{"formula": "the aqueous cleavage of the Zr-N bond of ZrF3-NHZr(OH)3 (a cluster model of the oxidised surface of a nitride of Zr) by OH⁻", "case": "3 further explicit waters, etchant at 1 mol/L, hydrolysis", "xc": "B3LYP-D4/C-PCM", "remark": "this method missed its lab check; the metal has fewer neighbors than in many solids, so may react far more easily than its film; the metal may hold too few waters; ωB97M-V's barriers on metals are below measured ones; forms with a further bridge, which can be much lower, were left out", "increase in Gibbs energy at 25 °C across the pair of points setting the barrier in ωB97M-V [kJ mol⁻¹]": 37.9}
{"formula": "clean anatase TiO2(101)", "case": "O atom (in ClMoO2; bonded to Mo, and to Ti of the surface) of the adsorbed product of the step MoO2Cl2 → MoO2Cl* + Cl*, at a coverage of 0.86/nm²", "xc": "PBEsol ΔSCF on r²SCAN+rVV10 geometries", "remark": "not checked against measurements; the product may have lower forms", "ΔBE(O 1s) vs. O bonded to Mo in MoO2Cl2(g) [eV]": -1.92}
{"formula": "freestanding (101)-oriented Hf0.5Zr0.5O2 thin film 4 cation layers thick, cut from the ferroelectric orthorhombic Pca2_1 phase", "case": "polarization along c, alternating Hf and Zr planes, 1×2 supercell, 1 O²⁻ moved from the negative to the positive surface per 74 Å² cell", "xc": "HSE06 on r²SCAN+rVV10 geometries", "remark": "not checked against measurements; it may have no barrier to the lower form; only metastable", "surface energy (mean of both faces) [J/m2]": 1.67, "E_rel (reference: bulk monoclinic P21/c) [meV per cation]": 1024.9, "E(film with charges on its faces) − E(bare film), per charge pair [eV]": -0.197, "vacuum level difference between the polar faces (positive minus negative) [eV]": 0.19, "ionization energy shift with respect to the bare film (referenced to the bulk band edge, average of both faces) [eV]": 0.24}
{"formula": "clean W(110)", "case": "reaction triazole → C2H2N3* + H* (by N-H scission; triazole = 1,2,4-triazole), 10 Pa gas pressure, 1.13 nm² cell", "xc": "transition-state theory on rev-vdW-DF2//r²SCAN+rVV10", "remark": "this method missed its lab check on sticking probabilities; with estimated vibrations", "log₁₀ of the net reaction rate per surface site (s⁻¹) at 150 °C, side reactions ignored": 1.2, "log₁₀ of the net reaction rate per surface site (s⁻¹) at 250 °C, side reactions ignored": 3.7, "log₁₀ of the net reaction rate per surface site (s⁻¹) at 350 °C, side reactions ignored": 4.4, "log₁₀ of the net reaction rate per surface site (s⁻¹) at 450 °C, side reactions ignored": 4.4}
{"formula": "bare Pt(111) vs. a-HfO2 (6.7 OH/nm²)", "case": "initial uptake of MoO2Cl2 after the inhibitor acetylacetone (enol) (100 Pa; a full layer wherever it stays), precursor partial pressure 10 Pa", "xc": "transition-state theory on rev-vdW-DF2//r²SCAN+rVV10 (no better than guessing on published processes)", "remark": "this method missed its lab check on sticking probabilities; first steps on ideal surfaces, not a film's selectivity; one patch of a glass that a learned potential made; the limits are for a further step that takes 1 s or no time; this approach missed its lab check on selectivity; uptake on HfO2 is rough; uptake on Pt(111) may be too high", "log10 uptake-rate ratio, Pt(111) over HfO2, at 250 °C (lower bound)": -1.9, "upper limit of the log10 uptake-rate ratio Pt(111)/HfO2 at 250 °C": 5.6}
{"formula": "(100)-oriented orthorhombic Hf0.5Zr0.5O2 on amorphous SiO2", "case": "Zr atom (bonded to 6 O at 2.06 to 2.33 Å; 2.3 Å from the defect's centre; 0.9 Å into the orthorhombic Hf0.5Zr0.5O2 from the interface) at an O vacancy (charge -2; 0.3 Å into the orthorhombic Hf0.5Zr0.5O2 from the interface) in a stack", "xc": "HSE06 ΔSCF", "remark": "atoms' shifts narrowly missed their lab check; one small model of the interface; the alloy is an ordered stand-in", "core-level Zr 3d binding-energy shift (relative to the mean line inside the orthorhombic Hf0.5Zr0.5O2 without the defect) [eV]": -2.01}
{"formula": "TaHF3 + F⁺ + 2e⁻ channel in the electron ionization of gas-phase TaHF4", "xc": "PBE0-D3(BJ)//ωB97X-D3(BJ)", "remark": "not checked against measurements", "Eth (thermochemical, 0 K) [eV]": 23.37}
{"formula": "GaP", "sg": "F-43m", "case": "interstitial Na at the antiphase boundary on (110), after sliding sideways from the ideal structure, charge +1", "xc": "PBEsol on rescaled r²SCAN geometries (VASP)", "remark": "not checked against measurements", "defect–fault interaction energy at the energetically preferred fault site, negative if attractive [eV]": -0.010, "segregation energy at the lowest-energy site near the fault (negative = bound) [eV]": -0.098}
{"formula": "polar orthorhombic ZrO2 with Ce substituting for 12.5% of the cations", "case": "relaxed lattice parameters and positions (zero stress), one Zr28Ce4O64 SQS, no configurational averaging", "xc": "GGA-PBEsol", "remark": "not checked against measurements", "tr(ε∞)/3": 5.83}
{"formula": "Ti_W–H_ad defect pair in a free-standing trigonal-prismatic (2H) WS2 monolayer", "xc": "r²SCAN+rVV10", "remark": "the same atoms are lower as another defect; not checked against measurements", "Eb (neutral pair from neutral constituents, positive if bound) [eV]": 1.60}
{"formula": "reaction TaH3(Cp)* → TaH3* + (Cp)* on N-terminated ε-TaN(10-11)", "xc": "RPBE//rev-vdW-DF2", "remark": "this method puts whole depositions too far uphill", "reaction energy at infinite separation of the adsorbed species [eV]": 1.35}
{"formula": "alpha-quartz SiO2", "case": "Ce at the Si position, at the chemical-potential limit giving the lowest formation energy, Δμ(Ce) = -6.16 eV, Δμ(Si) = -4.05 eV (elemental references)", "xc": "r²SCAN with HSE06 band edges", "remark": "not converged with the cell's size; an unsure finite-size correction; not checked against measurements", "ΔEf(q = +2) with the Fermi energy at the VBM [eV]": 1.54}
{"formula": "wurtzite ZnO", "sg": "P63mc", "case": "Li-H pair (Li_Zn–H_i), charge 0, atom: Zn with 4 O at 1.96 to 2.00 Å and 1 Li at 2.61 Å, 2.6 Å from the defect", "xc": "HSE06 ΔSCF on r²SCAN geometries", "remark": "such values missed their lab check, which had only other elements", "Zn 2p BE shift vs. pristine crystal [eV]": -0.04}
{"formula": "amorphous In-Zn-O with In:Zn = 2:1", "case": "Zn atom (bonded to 4 O at 1.95 to 2.00 Å), quenched structure 2, no defects", "xc": "r²SCAN", "remark": "such values missed their lab check; a learned potential made the glass", "⁶⁷Zn quadrupolar coupling constant C_Q [MHz]": -17.8, "asymmetry ηQ of the quadrupole coupling tensor": 0.47}
{"formula": "step Al(Me-amd)(C2H5)_ad → Al(Me-amd)_ad + C2H5_ad on the Al/Sc-terminated Al3Sc(111) slab", "case": "Me-amd: N,N'-dimethylacetamidinate", "xc": "harmonic transition-state theory on RPBE//rev-vdW-DF2", "base-10 logarithm of the forward reaction rate constant in s⁻¹ at 200 °C": 2.5, "base-10 logarithm of the forward reaction rate constant in s⁻¹ at 300 °C": 4.3, "base-10 logarithm of the forward reaction rate constant in s⁻¹ at 400 °C": 5.6, "log10 of the reverse reaction rate per site in s⁻¹ at unit coverages and 300 °C": 8.6}
{"formula": "hydrogen-passivated silicon (001) 2×1 surface at −3.0% strain parallel to the surface", "case": "reaction H(g) + H* → H2(g) (abstraction by a radical) at a surface Si atom, 2.22 nm² slab cell", "xc": "r²SCAN+rVV10", "remark": "not checked against measurements", "net reaction energy including product desorption, from separated reactants to separated products [eV]": -1.14, "energy of the adsorbed products relative to the separated reactants, before desorption [eV]": -1.18, "desorption energy of the gas-phase product [eV]": 0.03}
{"formula": "amorphous In-Ga-Zn-O (In:Ga:Zn = 3:1:1)", "case": "In atom (bonded to 6 O; 3.75 Å from the defect) at an O vacancy holding one H (charge -1; as H on metal; the missing O was bonded to 2 In and 2 Zn; nearest metals Zn at 2.0 Å, In at 2.3 Å, In at 2.4 Å, Ga at 2.5 Å and Zn at 2.6 Å)", "xc": "r²SCAN", "remark": "such values missed their lab check, which had only other elements; a learned potential made the glass; it may ionize in a larger cell; metals trap two of the electrons, and in HSE06 such forms are almost never as stable as charge +1", "¹¹⁵In quadrupolar coupling constant C_Q [MHz]": -190, "asymmetry ηQ of the quadrupole coupling tensor": 0.56}
{"formula": "(001) surface of CuCl2", "case": "reaction Cu(acac)2* → Cu vacancy + Cu(acac)2(g) at a top Cu atom (originally bonded to 4 Cl), lateral cell area of 1.67 nm²", "xc": "rev-vdW-DF2//r²SCAN+rVV10", "remark": "not checked against measurements; a lower magnetic state may exist; a state is an ion pair, not a neutral adsorbed molecule; a state may be metastable; an electron also moves, which the equation doesn't show; its electronic state is in doubt", "desorption energy of the volatile etch product [eV]": 1.78}
{"formula": "amorphous In-Ga-Zn oxide (In:Ga:Zn = 1:4:1)", "case": "O atom (bonded to 2 In and 1 Ga; 2.97 Å from the defect) at interstitial H (charge +1; as a hydroxyl; nearest metals In at 2.5 Å, In at 2.7 Å, Ga at 3.0 Å, In at 3.2 Å and In at 3.3 Å)", "xc": "r²SCAN", "remark": "such values missed their lab check; a learned potential made the glass", "¹⁷O QCC (C_Q) [MHz]": 4.44, "asymmetry ηQ of the quadrupole coupling tensor": 0.58}
{"formula": "WF2(OH) + F⁺ + 2e⁻ channel in the electron ionization of gas-phase WF3(OH)", "xc": "PBE0-D3(BJ)//ωB97X-D3(BJ)", "remark": "not checked against measurements; a ground state's spin is unsure", "Eth (thermochemical, 0 K) [eV]": 22.70}
{"formula": "zinc blende Si0.5Ge0.5", "case": "interstitial B atom, an ordered alloy, charge 0, spin 1/2, about Cs symmetry, nucleus: Si with 4 Ge at 2.32 to 2.41 Å, 2.32 Å from the atom with the most spin, mean of 2 alike", "xc": "PBEsol on HSE06 geometries", "remark": "this charge is never the stable one; the isotropic part lacks core polarization", "²⁹Si Fermi contact term [MHz]": -21.3, "axial component b of the ²⁹Si hyperfine tensor (A∥ = a + 2b) [MHz]": -1.88}
{"formula": "zinc-blende-type ZnO alloyed with Mg at a cation fraction of 50%", "case": "relaxed lattice parameters and positions (zero stress), one Zn24Mg24O48 SQS, no configurational averaging", "xc": "r²SCAN+rVV10", "remark": "not checked against measurements", "energy relative to the wurtzite phase [meV per formula unit]": 36.5}
{"formula": "V_O defect in the interface region of a-HfO2 on a-InGaZn4O7", "case": "d = 0.2 Å from interface 1 into a-HfO2, first shell 2 Hf / 1 Zn", "xc": "TASK", "remark": "one site in one model; one charge is only metastable; includes a wider rearrangement of the stack; not converged with the cell's size; the same calculation in HSE06 missed its lab check", "+1/0 trap level above the valence band edge of amorphous InGaZn4O7 [eV]": 3.02}
{"formula": "reaction 13 NiSi2(s) + Ni(acac)2(g) → 14 NiSi(s) + 2 SiO2(s) + 10 SiC(s) + 7 H2(g)", "case": "acac: acetylacetonate", "xc": "rev-vdW-DF2", "remark": "this method missed its lab check, putting depositions too far uphill", "electronic energy of reaction [eV]": -15.15, "free energy of reaction, ΔGr, at 200 °C and a partial pressure of 1 bar for each gas [eV]": -18.74, "free energy of reaction, ΔGr, at 300 °C and a partial pressure of 1 bar for each gas [eV]": -19.17, "free energy of reaction, ΔGr, at 400 °C and a partial pressure of 1 bar for each gas [eV]": -19.61}